With r²SCAN+U, we obtain for AuV2O6 (P-1) a pressure coefficient of the band gap dE_g/dP of 5.8 meV/GPa, a computed dE_g/d ln V of -0.13 eV, a computed dE_g^dir/d ln V of 0.66 eV, a d ln μ/d ln V of the magnetic moment μ of 0.06 and a bulk modulus B of 22.9 GPa.